First-principles data

At the r2SCAN level, intermetallic Ta4VPd in #38 shows an average DOS within approximately ±0.2 eV of the Fermi level of 0.834 states/eV per atom.